Calculated properties

With hybrid DFT (HSE06), we obtain for intermetallic SrAg$_2$GaSn [Imm2] a density of states N(E) averaged over approximately E$_F$ ± 0.2 eV of 0.427 states/eV per atom.